Computed values

| crystal | space group | case | theory | r2SCAN phonon-limited temperature coefficient of resistivity α at room temperature with any correction for spin-orbit coupling [% per K] |
|---|---|---|---|---|
| orthorhombic AuIn₂Y | Cmcm | spin-orbit: if heavy | Ziman's formula (on r2SCAN's electron-phonon coupling, with PBEsol's spin-orbit correction) | 0.343 |
| rhombohedral Al₃Hf₂Zn | R3̄m | - | Ziman's formula (on r2SCAN's electron-phonon coupling, with PBEsol's spin-orbit correction) | 0.372 |